Calculated properties

[r²SCAN] MgZrRuRh in P4mm: basal-plane ρλ = 14.18 10⁻¹⁶ Ω m², ρ0 × λ (∥ c) = 10.71 10⁻¹⁶ Ω m²
[BEEF-vdW] trigonal tungsten silicide W2Si in P-3m1: basal-plane ρλ = 7.089 10⁻¹⁶ Ω m², ρ0 × λ (∥ c) = 5.376 10⁻¹⁶ Ω m²
[PBEsol] tetragonal Hf3RuIn2 intermetallic in P4/mmm: basal-plane ρλ = 13.43 10⁻¹⁶ Ω m², ρ0 × λ (∥ c) = 19.24 10⁻¹⁶ Ω m², ν_VRH = 0.327, longitudinal sound velocity vl (polycrystalline) = 3.936 km s⁻¹, transverse wave speed cT in a polycrystalline solid = 1.996 km s⁻¹, Debye characteristic temperature from elastic data = 246.9 K
[r²SCAN] rhombohedral Sr2Sc intermetallic in R-3m: basal-plane ρλ = 17.73 10⁻¹⁶ Ω m², ρ0 × λ (∥ c) = 20.71 10⁻¹⁶ Ω m²
[r²SCAN] HfRu2In in P4/mmm: basal-plane ρλ = 14.21 10⁻¹⁶ Ω m², ρ0 × λ (∥ c) = 9.890 10⁻¹⁶ Ω m²
[PBEsol] tetragonal TiCu2Sn intermetallic in P4/mmm, at the lattice parameters of TiCu2Ge: basal-plane ρλ = 10.55 10⁻¹⁶ Ω m², ρ0 × λ (∥ c) = 12.60 10⁻¹⁶ Ω m²
[PBEsol] Zr2VC3 in I4/mmm: basal-plane ρλ = 12.99 10⁻¹⁶ Ω m², ρ0 × λ (∥ c) = 11.31 10⁻¹⁶ Ω m², ν_VRH = 0.212, longitudinal sound velocity vl (polycrystalline) = 8.631 km s⁻¹, transverse wave speed cT in a polycrystalline solid = 5.220 km s⁻¹, Debye characteristic temperature from elastic data = 761.1 K
[PBEsol] tetragonal yttrium hafnium nitride Y2HfN3 in I4/mmm: basal-plane ρλ = 14.61 10⁻¹⁶ Ω m², ρ0 × λ (∥ c) = 16.41 10⁻¹⁶ Ω m², ν_VRH = 0.203, longitudinal sound velocity vl (polycrystalline) = 6.902 km s⁻¹, transverse wave speed cT in a polycrystalline solid = 4.215 km s⁻¹, Debye characteristic temperature from elastic data = 586.6 K